compound  space group  system  theory  remark  result
MgAl2GeO6  C2/c  (110)-oriented surface, film thickness 12.5 Å  TASK  -  E_vac − E_VBM 6.58 eV
K4CdBi2  R-3m  -  PET-MAD-S 1.6 (machine-learned potential)  without LO-TO splitting  highest phonon wavenumber at q = 0 (without LO–TO splitting) 197 1/cm
In4Ga2N5As  P1  lead atom occupying a gallium lattice site (4-fold site), 1 out of 4  HSE06  -  density of states within about 0.4 eV of the Fermi energy 0.037 states/eV per atom
Ga3N2P  R3  manganese atom occupying a gallium lattice site (next to 3 N and 1 P), 1 out of 24  r2SCAN  -  total spin moment per cell 4 μ_B; maximum site-projected spin moment 3.739 μ_B
RuIr  P-6m2  -  r2SCAN+SOC  doubtful: it includes the strain energy of another functional's geometry  formation enthalpy -0.01 eV atom⁻¹
CaZnIn5  P4/mmm  -  WC  -  density of states within about 0.4 eV of the Fermi energy 0.422 states/eV per atom
MnNi2Cu  I4/mmm  (100)-oriented surface, film thickness 7.2 Å  PBEsol  -  average nearest-neighbor distance ⟨dNN⟩ 2.434 angstrom; extent of the slab's atomic coordinates along the surface normal 5.488 angstrom; shortest interatomic contact 2.386 angstrom
BaSrSnO4  Cmcm  silver atom occupying a strontium lattice site, 1 out of 6  PBEsol  -  ΔE_sub 7.01 eV
Fe2RuB3  R32  -  PET-OMat-S (machine-learned potential)  -  formation enthalpy -0.19 eV atom⁻¹
TiIr4Al5  P4/mmm  (110) surface, 4.2 Å film  HSE06  -  density of states within about 0.2 eV of the Fermi energy 0.462 states/eV per atom
MgBe2S3  Cc  (010)-oriented surface, film thickness 5.5 Å  HLE17  -  theoretical min. direct gap 3.920 eV
TiIrAl5  P4/mmm  neutral Al vacancy (12-fold site), 28-atom cell, from the pure elements  LDA  doubtful: it includes the strain energy of another functional's geometry  defect formation enthalpy ΔHf 1.68 eV